Within r2SCAN with HSE06 band edges, Cr on Hf's site in HfO2 (Pca21) (in the growth that favours it most, with chemical potentials relative to the elements of -4.49 eV for Cr and -9.15 eV for Hf) (remark: not checked against measurements) is found to have an E_f(q = +2, E_F = E_VBM) of -0.72 eV, an E_f(q = +1, E_F = E_VBM) of 0.12 eV, an E_f(q = 0, E_F = E_VBM) of 1.48 eV, an E_f(q = -1, E_F = E_VBM) of 3.45 eV, an E_f(q = -2, E_F = E_VBM) of 7.92 eV and an E_f(q = -3, E_F = E_VBM) of 13.79 eV. Within r2SCAN, an O atom (bonded to 1 In and 3 Zn; 3.45 Å from the defect) at an O vacancy (charge 0; the missing O was bonded to 2 In and 2 Zn; nearest metals Zn at 1.5 Å, In at 1.9 Å, In at 2.4 Å, Zn at 2.6 Å and Zn at 3.0 Å) in amorphous In-Zn-O with In:Zn = 1:3 (remark: not checked against measurements; a learned potential made the glass; it may ionize in a larger cell; includes a lasting rearrangement of the glass; with the core hole its sign may differ) is found to have an initial-state ΔBE(O 1s) vs. the O mean in the defect-free film of -0.03 eV and an initial-state O 1s core-level shift (CLS) from the same atom's binding energy in the pristine structure of -0.01 eV. Within r2SCAN, the Cr_i defect in cubic SrTiO3 is found to have a shortest Cr–O separation, defect charge +6 of 1.61 angstrom, a shortest Cr–O separation, defect charge +5 of 1.60 angstrom, a shortest Cr–O separation, defect charge +4 of 1.67 angstrom, a shortest Cr–O separation, defect charge +3 of 1.87 angstrom and a shortest Cr–O separation, defect charge +2 of 1.94 angstrom. A top In atom (originally bonded to 6 F) carrying 1 py (py = pyridine) on InF3(01-12) (1.17 nm² cell) was studied in r2SCAN+rVV10, where its QTAIM charge of the In atom equals 2.19 e, its net Bader charge of all ligands equals 0.17 e, its outward atomic displacement of In equals 0.18 angstrom, its smallest bond length linking the indium atom to the surface equals 2.09 angstrom and its number of surface atoms still bonded to the In atom equals 6. the gas-phase dissociative electron attachment e⁻ + Rh(acac)(C4H6) → Rh(C4H6) + acac⁻ (acac: acetylacetonato, ligand: butadiene) was studied in ωB97M-V//ωB97X-D3(BJ) (remark: not checked against measurements), where its thermochemical onset at 0 K equals 1.52 eV. Within HSE06, oxygen vacancy (V_O) close to the interface between amorphous ZrO2 and amorphous Al2O3 (at a depth of 1.1 Å in amorphous Al2O3 from interface 2, with 2 Al and 1 Zr nearest neighbors) (remark: one site in one model; a lower structure may be missing; this method missed its lab check; includes rebonding) is found to have a ΔQ between the relaxed geometries of charge states +2 and 0 of 8.9 amu^½ Å. the Zr vacancy on Si/Zr-terminated CrB-type ZrSi(111) (ideal cut, lowest-energy termination) was studied in PBEsol + transition-state theory with r2SCAN vibrations (remark: the same calculation in r2SCAN missed its lab check on pure metals' adatoms; the path runs obliquely to this direction), where its log10 of the single-defect diffusivity in the [1-10] direction in cm² s⁻¹ at 300 °C equals -26.7, its common logarithm of the surface mass-transport product δD (cm³/s) for diffusion along [1-10] in stoichiometric material at 100 °C equals -64.4, its common logarithm of the surface mass-transport product δD (cm³/s) for diffusion along [1-10] in stoichiometric material at 300 °C equals -45.6 and its common logarithm of the surface mass-transport product δD (cm³/s) for diffusion along [1-10] in stoichiometric material at 400 °C equals -40.4. the gas-phase ion-pair formation e⁻ + Ru(C6H6)(cod) → Ru(cod)⁻ + C6H6⁺ + e⁻ (cod: 1,5-cyclooctadiene) was studied in r2SCAN-D4//ωB97X-D3(BJ) (remark: not checked against measurements), where its thermochemical onset at 0 K equals 11.28 eV. an N vacancy near the interface of SiO2 on the polar faces of GaN (1.3 Å into the GaN from interface 1, the Ga face, (0001), of GaN against SiO2) was studied in r2SCAN (remark: one site in one model; a metastable level in HSE06; the defect moves or rebonds away from this site; includes a wider rearrangement of the stack; its rebonding leaves an atom further out short of a bond; the same calculation in HSE06 missed its lab check), where its ε(+3/+2) − E_VBM, GaN equals 1.46 eV and its ε(+2/+1) − E_VBM, GaN equals 0.99 eV. Li4Ba3Sn8 (C2/m, no. 12) (relaxed using the r2SCAN functional, b the shortest axis and a the longest) was studied in r2SCAN, where its resistivity-mean free path product ρλ in the constant-λ approximation (from the orientationally averaged conductivity) equals 87.9 ×10⁻¹⁶ Ω m². Within RPBE//rev-vdW-DF2, CHCHC* dissociation to CHC* + CH* over the Ru/Si-terminated CsCl-type RuSi(110) slab is found to have a reaction barrier measured from the adsorbed reactant of 1.64 eV. the gas-phase ion-pair formation e⁻ + ZnFBr → ZnF⁺ + Br⁻ + e⁻ was studied in ωB97M-V//ωB97X-D3(BJ) (remark: not checked against measurements), where its thermochemical onset at 0 K equals 9.94 eV. Within HSE06 ΔSCF on r2SCAN+rVV10 geometries, a C atom (in C7H9O2Si; bonded to 3 H and O) of the adsorbed product of the step O-SiPh(OMe)2* + H2O → O-SiPh(OH)(OMe)* + MeOH (earlier: SiPh(OMe)3 binds at O-H and loses OMe as MeOH) on α-cristobalite SiO2(101) with 4.9 single silanols per nm² (coverage 0.61 per nm²) (remark: its lab check passed, but had no case like this; the product may have lower forms) is found to have a C 1s BE (vs. E_vac of the adsorbate-free surface, one-point calibration to experiment) of 292.02 eV. the aqueous cleavage of the Sn-O bond of Sn(OH)3-OZn(OH)(H2O)2 (a cluster model of an oxide of In, Ga, Zn or Sn, such as IGZO or ITO) by OH⁻ (3 additional explicit water molecules, 1 M etchant, hydrolysis) was studied in LC-ωPBE-D3(BJ)/SMD//B3LYP-D4 (remark: this method missed its lab check; includes the metal's uptake of water; the metal may hold too few waters; forms with a further bridge, which can be much lower, were left out), where its ΔG_RC relative to isolated reactants (T = 25 °C) equals -123.0 kJ mol⁻¹, its Gibbs free energy of activation for Sn–O bond cleavage at 25 °C relative to the separated reactants equals -68.5 kJ mol⁻¹ and its ΔG of the product complex vs. separated reactants (25 °C) equals -108.4 kJ mol⁻¹. The reaction [C6H5N]H* + Hf(NEtMe)4 → [C6H5N]Hf(NEtMe)3* + HNEtMe (Hf(NEtMe)4 = tetrakis(ethylmethylamido)hafnium) at a full inhibitor layer of aniline (bound by aniline → C6H6N* + ½ H2; 1.9 per nm²) on bare Ru(0001) (1.57 nm² cell, gas at 10 Pa) was studied in transition-state theory on rev-vdW-DF2//r2SCAN+rVV10 (remark: not checked against measurements; with estimated vibrations), where its log10 of the net rate per site in s⁻¹ at 150 °C, ignoring competing reactions equals -1.2, its log10 of the net rate per site in s⁻¹ at 250 °C, ignoring competing reactions equals -2.3 and its log10 of the net rate per site in s⁻¹ at 350 °C, ignoring competing reactions equals -3.0. Within HSE06 (relaxed in HSE06), F_O in amorphous In-Ga-Zn-O (In:Ga:Zn = 4:1:1) (original O-site coordination: 1 Ga + 2 In at 1.82, 2.11 and 2.17 Å, respectively) (remark: a learned potential made the glass; not checked against measurements; one site in one model) is found to have a ΔE_rxn of O vacancy filling (½F2 reference, charge 0 → +1, E_F = E_C, negative when favored) of -4.77 eV and a ΔE_rxn of O vacancy filling (½F2 reference, charge +2 → +1, E_F = E_C, negative when favored) of -4.00 eV. F on O's site in θ-Al2O3 (C2/m) (charge 0, spin 1/2, on the O site with 3 Al at a mean 1.79 Å, about Cs symmetry, nucleus: F with 3 Al at 1.81 to 1.98 Å, part of the defect, 1.97 Å from the atom with the most spin) was studied in DD-PBE0 on HSE06 geometries (remark: this charge is never the stable one), where its ¹⁹F isotropic hyperfine interaction A_iso equals 1736 MHz, its anisotropic ¹⁹F hyperfine constant b (A∥ = a + 2b) equals 116 MHz and its spin density integrated over the atom's Voronoi cell equals 0.110 electrons. the decomposition of chemisorbed or physisorbed CH3CHCH to surface-bound CH3CCH and H on N/Ti-terminated TiN(100) was studied in harmonic transition-state theory on rev-vdW-DF2 (remark: this method missed its lab check on barriers), where its log10 of the rate constant of the forward reaction in s⁻¹ at 200 °C equals -3.3, its log10 of the rate constant of the forward reaction in s⁻¹ at 300 °C equals -0.5, its log10 of the rate constant of the forward reaction in s⁻¹ at 400 °C equals 1.4 and its lg(k_rev/s⁻¹) at 300 °C, site-normalised, unit coverages equals 10.5. Within HSE06 ΔSCF, an added C atom (bonded to 1 C at 1.42 Å and 3 Si at 1.80 to 1.94 Å; 3.1 Å into the 4H-SiC from the interface at the Si face (0001) of 4H-SiC) at interstitial C (charge -1; spin moment 1 μB; 3.1 Å into the 4H-SiC from the interface at the Si face (0001) of 4H-SiC) in a stack of SiO2 on the (0001) and (000-1) surfaces of 4H-SiC (remark: atoms' shifts narrowly missed their lab check; one small model of the interface; the mean of any spin-split line) is found to have a C 1s core-level shift (CLS) referenced to the average binding energy inside the 4H-SiC with the defect absent of -1.27 eV. an O vacancy near the interface of HfO2/SiO2 on Si(001) (2.7 Å into the amorphous HfO2 from interface 2, the first interface of SiO2 with HfO2, at a site bonded to 3 Hf) was studied in r2SCAN (remark: one site in one model; a lower structure may be missing; the same calculation in HSE06 missed its lab check), where its ε(+2/+1) − E_VBM, Si equals 0.37 eV. Within r2SCAN, Lu,Ta-codoped polar orthorhombic HfO2 (Pca2₁) with 3.12% Lu and 3.12% Ta on the cation sites (0 GPa, one Hf30LuTaO64 quasirandom supercell, spatially uniform +P to −P switching, cross-plane oxygen motion through Pbcm) (remark: the same calculation in r2SCAN+rVV10 missed its lab check; real films switch at far lower fields) is found to have an E_c (intrinsic, max. path slope, forward) of 19.5 MV/cm and a theoretical intrinsic coercivity from the steepest slope of the polarization-reversal path, backward of 19.8 MV/cm. The v_N defect in sinoite (Si2N2O) (lowest-energy structure taken separately for each charge) was studied in DD-r2SCAN (remark: the same atoms are lower as another defect; not checked against measurements), where its (-/0) charge transition level above the VBM equals 4.67 eV, its pressure derivative of the (0/-1) level position above the valence-band maximum equals 21 meV/GPa and its pressure coefficient of E_C − ε(0/-1) equals 43 meV/GPa. Within r2SCAN, a Zn atom (bonded to 4 O; to 5 O without the defect; 3.60 Å from the defect) at interstitial H (charge -1; as a hydroxyl; nearest metals Zn at 2.4 Å, Zn at 2.7 Å, In at 2.7 Å, In at 2.7 Å and In at 2.8 Å) in amorphous indium gallium zinc oxide with an atomic ratio of In:Ga:Zn = 1:3:6 (remark: not checked against measurements; a learned potential made the glass; metals trap two of the electrons, and in HSE06 such forms are almost never as stable as charge +1; includes a lasting rearrangement of the glass; without the cell's charged background, about 0.2 eV higher per unit of positive charge; with the core hole its sign may differ) is found to have an initial-state ΔBE(Zn 1s) vs. the Zn mean in the defect-free film of 0.24 eV and an initial-state Zn 1s core-level shift (CLS) from the same atom's binding energy in the pristine structure of 0.65 eV. the reaction SiH2CH3* → CH3* + SiH2* on Cu(111) was studied in RPBE//rev-vdW-DF2 (remark: not checked against measurements), where its reaction energy for separately adsorbed reactants and products equals 1.17 eV.